Calculations on rhombohedral CdGa4As4Se in #160 with r²SCAN yield a cell volume per atom of 23.8 Å^3/atom.